Simulation summary

* MgZnO2 (P4/mmm): rigid-ion Morse (force field) energy relative to the composition-weighted average of ZnO and MgO in their Fm-3m forms 3.407 meV per atom
* PbSbAsO₆ (P312, no. 149), (11-20) facet, film 7.7 angstroms in thickness: MACE-MPA-0 (machine-learned potential) surface energy per unit area 0.75 J/m2
* CuPt-ordered GaAlAs₂ (R3m, no. 160): HSE06@PBE computed direct band gap 1.559 eV
* W₂Mo₅ (C2/m, no. 12), (0 0 1) facet, film 5.2 angstroms in thickness: GGA-PBE computed band gap 0.00 eV